Compound; Space group; Method; Remark; Energy of mixing from Ga2O3 and Ti2O3 in the R-3c structure [meV/atom]
TiGaO3; R3c; LDA (VWN); doubtful: it includes the strain energy of another functional's geometry; 148.1